Computed values

| compound | theory | specific interfacial energy [J/m²] |
|---|---|---|
| TiIr₃/GaP(001) stack | r2SCAN | 0.13 |
| Pt5Ga3 on InAs(110) | r2SCAN | 0.56 |
| ScGa₃/SiGe(001) stack | r2SCAN | 0.61 |
| ZrRu/H-terminated diamond(001) stack | r2SCAN | 2.44 |
| IrTe₂/AlGaAs₂(110) stack | r2SCAN | 0.52 |
| ScAu on ZnO(000-1) | r2SCAN | -3.94 |
| NiSi/InP(001) stack | r2SCAN | 1.12 |
| Ni3Si on c-BN(001) | r2SCAN | 3.33 |